First-principles data

## wurtzite Al0.67Sc0.33N with Y on 12.5% of the cation sites, stress-free, one quasi-random Al26Sc16Y6N48 cell
r²SCAN+rVV10 results
average Born effective charge of Al perpendicular to the c axis: 2.68 e
mean Z*_zz of Al (z ∥ c): 2.74 e
average Born effective charge of Sc perpendicular to the c axis: 3.02 e
mean Z*_zz of Sc (z ∥ c): 3.32 e
average Born effective charge of Y perpendicular to the c axis: 3.19 e
mean Z*_zz of Y (z ∥ c): 3.42 e

## monoclinic (P21/c) HfO2 with Al on 6.25% of the cation sites and compensating vacancies on 1.56% of the O sites, clamped to the polar phase's (001) plane at +3% biaxial strain, in its own lowest orientation, one quasi-random Hf30Al2O63 cell
r²SCAN+rVV10 results
mean Born charge of aluminum: 3.30 e
mean Born charge of hafnium: 5.06 e
mean Born charge of oxygen: -2.51 e

## monoclinic (P21/c) HfO2 with Al on 12.5% of the cation sites and compensating vacancies on 3.12% of the O sites, stress-free, one quasi-random Hf28Al4O62 cell
r²SCAN+rVV10 results
mean Born charge of aluminum: 3.37 e
mean Born charge of hafnium: 5.04 e
mean Born charge of oxygen: -2.49 e

## polar orthorhombic (Pca21) Hf0.5Zr0.5O2 with Al on 3.12% of the cation sites and Ta on 3.12% of the cation sites, stress-free, one quasi-random Hf15Zr15AlTaO64 cell
r²SCAN+rVV10 results
mean Born charge of aluminum: 3.50 e
mean Born charge of hafnium: 5.24 e
mean Born charge of zirconium: 5.31 e
mean Born charge of tantalum: 6.27 e
mean Born charge of oxygen: -2.63 e